DFT results

| Compound | Symmetry | Functional | Lowest optical phonon at the zone centre (negative if imaginary) [cm⁻¹] |
|---|---|---|---|
| Al2Ga2P2NSb | Pmm2, #25 | DFT (r2SCAN) | 72.21 |